Crystal  System  Method  Result
the gas-phase protolysis GeH(OH)3 + H2O → Ge(OH)4 + H2  -  ωB97X-D3(BJ)  reacting Ge-H bond length in reactant 1 1.53 Å; first-reactant Mayer bond order for the Ge–H bond that undergoes reaction 0.94; Ge partial charge in the first reactant (Hirshfeld scheme) 0.57 e; d(H–O) of the reacting bond in the second reactant 0.96 Å; H–O Mayer bond order in the second reactant (reacting bond) 1.00
PtCl2(CO)2 + GeH4 → PtH(GeH3)Cl2(CO)2 (gas phase, oxidative addition)  -  ωB97X-D3(BJ)  Ge–H distance in the product (broken bond) 2.81 Å; Mayer bond order (MBO) of the cleaved Ge–H bond in the product 0.05; length of the newly formed Pt–Ge bond in the product 2.44 Å; MBO(Pt–Ge) for the new bond in the product 0.70; length of the newly formed Pt–H bond in the product 1.56 Å; MBO(Pt–H) for the new bond in the product 0.78
transition state of the gas-phase oxidative addition Rh(Me-amd)(CO)2 + GeH4 → RhH(Me-amd)(GeH3)(CO)2  singlet path; Me-amd: N,N'-dimethylacetamidinate  ωB97X-D3(BJ)  length of the breaking Ge–H bond 1.70 Å; order of the breaking germanium-hydrogen bond from Mayer analysis 0.56; distance between the Rh and Ge atoms of the bond being made 2.65 Å; BO_Mayer(Rh–Ge) of the forming bond 0.47; distance between the Rh and H atoms of the bond being made 1.71 Å; BO_Mayer(Rh–H) of the forming bond 0.42